DFT results

Within DFT-PBEsol, an SnS-type monolayer of SnSiTe2 (Si and Te above, Sn and Te below) (in a form with no polar shift, on its own relaxed lattice) (remark: not checked against measurements) is found to have an E − E_polar of 53.23 meV per 4-atom cell.

an SnS-type monolayer of PbSnSe2 (Sn and Se above, Pb and Se below) (in a form with no polar shift, on the polar form's lattice) was studied in DFT (LDA) (remark: not checked against measurements; it has no polar well), where its E − E_polar equals 0.01 meV per 4-atom cell.

Within DFT-PBEsol, a two-dimensional SnTe monolayer with the SnS-type lattice (in a form that is relaxed from a start with the two planes slid opposite ways, and the metals close together between the chalcogens, on the polar form's lattice) (remark: not checked against measurements; it has no polar well) is found to have an E − E_polar of 251.10 meV per 4-atom cell.

Within DFT (LDA), a two-dimensional GeSe monolayer with the SnS-type lattice (at +4% strain along the zigzag axis with the other axis held, in a form that is relaxed from a start with the two planes slid opposite ways, and the metals close together between the chalcogens, on the polar form's lattice) (remark: not checked against measurements; the gap closes, so it's sensitive to the k-mesh) is found to have an E − E_polar of 245.65 meV per 4-atom cell.

Within DFT (LDA), an SnS-type monolayer of Ge2STe (Ge and S above, Ge and Te below) (in a form with the polar displacement along the diagonal, on its own relaxed lattice) (remark: not checked against measurements; the gap closes away from the polar form, so it's sensitive to the k-mesh) is found to have an E − E_polar of 24.72 meV per 4-atom cell.

the SnS-type SnSiSSe monolayer with an upper Si–S sublayer and a lower Sn–Se sublayer (in a form with no polar shift, on its own relaxed lattice) was studied in DFT-PBEsol (remark: not checked against measurements; the gap closes away from the polar form, so it's sensitive to the k-mesh), where its E − E_polar equals 267.36 meV per 4-atom cell.

Within r²SCAN+rVV10, an SnS-type monolayer of SnGeS2 (Ge and S above, Sn and S below) (second-lowest form kept from a search in a 2×2 cell, on the polar form's lattice, space group P1) (remark: not checked against measurements; only roughly relaxed, and may have returned to the polar or another known form) is found to have an E − E_polar of 84.00 meV per 4-atom cell, an absolute value of the vacuum-level step across it of 0.47 V and a vertical centre-to-centre distance between the highest and lowest atoms of 3.18 Å.

Within r²SCAN+rVV10, an SnS-type monolayer of PbGeS2 (Ge and S above, Pb and S below) (in a form that is relaxed from a start with the two planes slid opposite ways, and the metals close together between the chalcogens, on the polar form's lattice) (remark: not checked against measurements) is found to have an E − E_polar of 355.21 meV per 4-atom cell.